Simulation summary

## cubic K3AsS4 in I-43m
GW (G0W0@r2SCAN) results
calculated band gap: 4.33 eV

## monoclinic AuCuNa2Br6 in Cm
HSE results
calculated band gap: 0.36 eV